First-principles data

We ran HSE06 ΔSCF on r²SCAN geometries on an O atom (of a hydroxyl; neighbours Ga at 1.90 Å (which has 4 O), Zn at 1.97 Å (4 O); H at 1.032 Å; 1.03 Å from the defect) at interstitial H (charge +1; as a hydroxyl; nearest metals Ga at 2.3 Å, Zn at 2.3 Å, Ga at 2.7 Å, Ga at 3.0 Å and Ga at 3.6 Å) in amorphous Ga-Zn oxide (Ga:Zn = 5:1) (remark: a learned potential made the glass; without the cell's charged background, about 0.2 eV higher per unit of positive charge) and found that its XPS chemical shift ΔE_b of the O 1s level relative to its mean in the defect-free film is 0.62 eV.
We ran r²SCAN+rVV10 on an isolated F adatom on Nb(110) (remark: this method missed its lab check on barriers) and found that its hopping diffusion barrier E_hop along the lowest-barrier direction is 0.233 eV.
We ran optB88-vdW//rev-vdW-DF2 on the reaction 1/3 Ru3(CO)12(g) + Al(CH3)3(g) → RuAl(s) + 3/2 C2H6(g) + 4 CO(g) (remark: this method missed its lab check, putting depositions too far uphill) and found that its E_elec(products) − E_elec(reactants) is 1.13 eV, its Gibbs reaction energy at 200 °C, all gases at 1 bar each is -1.49 eV, its Gibbs reaction energy at 300 °C, all gases at 1 bar each is -2.01 eV and its Gibbs reaction energy at 400 °C, all gases at 1 bar each is -2.52 eV.
When a C atom (in CO; bonded to O, and to N and Si of the surface) of reacted Mo(CO)6 (split into C5MoO5 (on N and Si) and CO (on N and Si)) on clean β-Si₃N₄(0001) slab (coverage 0.67 per nm²) is calculated with r²SCAN ΔSCF on r²SCAN+rVV10 geometries (remark: not checked against measurements; the surface is metastable, as it has a lower form; other products may be lower), the initial-state part of the C 1s shift (relative to C bonded to O and Mo in gaseous hexacarbonylmolybdenum) is 0.40 eV.
We ran hybrid DFT (HSE06) on Y-site vanadium in cubic yttrium(III) oxide (Ia-3, cubic) (charge -1, spin 3/2, on the Y site with 6 O at a mean 2.28 Å, about S6 symmetry, nucleus: V with 6 O at 2.27 Å, part of the defect and with the most spin) (remark: not checked against measurements) and found that its ⁵¹V nuclear quadrupole coupling constant (NQCC) is -0.70 MHz and its electric field gradient asymmetry parameter is 0.00.
When an intermediate of the gas-phase addition Ta((CH3)3CN)(N(CH3)2)3 + SiH2Cl2 → Ta(SiH2ClNC(CH3)3)(N(CH3)2)3Cl (singlet, with both the old and the new bonds) is calculated with ωB97X-D3(BJ), the distance between the Si and Cl atoms whose bond is broken in the reaction is 2.15 Å, the bond order (Mayer) of the Si–Cl bond broken on going from reactants to products is 0.83, the Ta–Cl distance (bond formed in the reaction) is 2.67 Å, the Mayer bond order (MBO) of the Ta–Cl bond created during the reaction is 0.40, the Si–N distance (bond formed in the reaction) is 1.92 Å and the Mayer bond order (MBO) of the Si–N bond created during the reaction is 0.73.
When a Hf atom (bonded to 6 O at 2.05 to 2.32 Å and 1 Si at 2.82 Å; 1.9 Å from the defect's centre; 1.0 Å into the monoclinic HfO2 from the interface) at an O vacancy (charge 0; 0.6 Å into the amorphous SiO2 from the interface) in a stack of monoclinic HfO₂(001) film on an amorphous SiO₂ substrate is calculated with r²SCAN ΔSCF on HSE06 geometries (remark: atoms' shifts narrowly missed their lab check; one small model of the interface; the frozen core made Hf's shifts 21% too large in test molecules), the E_B(Hf 4f, with defect) − E_B(Hf 4f, same atom without defect) is -0.09 eV.
We ran r²SCAN+rVV10//rev-vdW-DF2 on SiH₄* → SiH₃* + H* on the Ni-terminated (100) surface of δ-Ni₂Si (b < a < c setting) with 5.7 CO/nm² preadsorbed (1.05 nm² cell) (remark: not checked against measurements; the layer rearranges into a higher form than its reference, and a lower one may exist; it may split as it lands) and found that its reaction energy E_rxn, non-interacting separate adsorbates is -0.04 eV.
When a surface Hf atom (bonded to 3 O and 4 F, and to C of the adsorbate; 2.2 Å below the adsorbate-free surface's top heavy atom) beside intact adsorbed InMe3 on fluorinated m-HfO₂(-111) at a coverage of 18.3 F atoms nm⁻² (coverage 0.76 per nm²) is calculated with r²SCAN+rVV10 (remark: the surface is metastable, as it has a lower form; partly dissociated, with a bond stretched by over 18%; at best metastable, as a reacted form is lower; a bond of the surface opens), the smallest bonded Hf–O distance is 1.97 Å, the max. Hf-O bond distance is 2.23 Å, the smallest bonded Hf–F distance is 2.16 Å, the max. Hf-F bond distance is 2.30 Å and the Hf(surface)-C(adsorbate) bond distance is 2.29 Å.
We ran harmonic transition-state theory on optB88-vdW//rev-vdW-DF2 on the reaction AlCl3* → AlCl2* + Cl* on Al/Ir-terminated IrAl(110) precovered with 2.9 CH2CHCH2 per nm² (1.02 nm² cell) (remark: the same calculation in rev-vdW-DF2 missed its lab check on clean surfaces' barriers; the saddle has no imaginary mode on a rigid slab; may be too fast, as any rise to the separated fragments isn't counted) and found that its log10 of the forward rate constant in s⁻¹ at 200 °C is 6.7, its log10 of the forward rate constant in s⁻¹ at 300 °C is 7.7, its log10 of the forward rate constant in s⁻¹ at 400 °C is 8.4 and its log10 γ (reaction probability per gas-phase collision with the surface, no blocking by the layer, 300 °C) is 0.0.
When the dissociation of NbCl₅(C₂H₄) into NbCl₄(C₂H₄) and Cl in the gas phase is calculated with PBE0-D3(BJ)//ωB97X-D3(BJ) (remark: not checked against measurements), the D_0 is 2.81 eV.
When N,F-codoped polar orthorhombic HfO₂ (Pca2_1) with N on 3.12% and F on 3.12% of the anion sites (stress-free, Hf32O60N2F2 cell, uniform polarization reversal with the polar and spacer layers swapping roles) is calculated with DFT (LDA) (remark: not checked against measurements), the E_reversed − E_initial (dopants fixed in place) is 54.5 meV per formula unit and the c-axis spontaneous polarization, half the polarization change on switching is 53.4 μC cm⁻².
When an O atom (bonded to 1 In and 2 Ga; 2.90 Å from the defect) at interstitial H (charge +1; as a hydroxyl; nearest metals Zn at 2.4 Å, Ga at 2.6 Å, In at 2.7 Å, Ga at 2.9 Å and Ga at 3.3 Å) in amorphous In-Ga-Zn oxide (In:Ga:Zn = 1:4:1) is calculated with DFT (r2SCAN) (remark: not checked against measurements; a learned potential made the glass; without the cell's charged background, about 0.2 eV higher per unit of positive charge; with the core hole its sign may differ), the initial-state oxygen 1s core-electron binding energy minus its mean value in the film without defects is -0.39 eV and the initial-state O 1s core-level binding energy shift relative to the same atom in the defect-free structure is 0.03 eV.
When the reaction O(surface) + Br2(g) → 2 Br(surface) + 1/2 O2(g) on initially bare α-Al2O3(1-102), after replacing 0.8 O per nm² by 2 Br each (1.22 nm² cell) is calculated with HSE06//r²SCAN+rVV10 (remark: not checked against measurements), the coverage-averaged reaction energy, 0 → this coverage is 0.66 eV.
We ran r²SCAN+rVV10 on rescaled r²SCAN geometries on I bound to the N vacancy in TaN (tantalum(III) nitride) (P-6m2, hexagonal) (I next to 6 Ta and 8 N, including the vacancy's formation, I taken from HI with release of H2, removed N referred to the pure element) (remark: not checked against measurements; the small cell strains the trapped impurity, raising its energy) and found that its solution energy E_sol excluding zero-point energy is 12.84 eV and its ΔE_sol (with r2SCAN ZPE correction) is 12.88 eV.
When Cu on the Si site near the interface of SiO₂ on Si(001) (3.6 Å into the Si from interface 1) is calculated with hybrid DFT (HSE06) (remark: one site in one model), the 0/-1 CTL with respect to the VBM of Si is 0.30 eV.